Computed values

Calculations on the gas-phase reaction CrF2 → CrF + F with PBE0-D3(BJ) yield a Cr-F distance to the leaving ligand in the reactant of 1.765 Å, a total Wiberg-Mayer bond order to the leaving ligand of 0.67, a relaxed force constant of the bond that breaks of 386 N/m, a Bader charge on the leaving ligand in the reactant of -0.71 e and an electronic dissociation energy to unrelaxed fragments of 486 kJ/mol.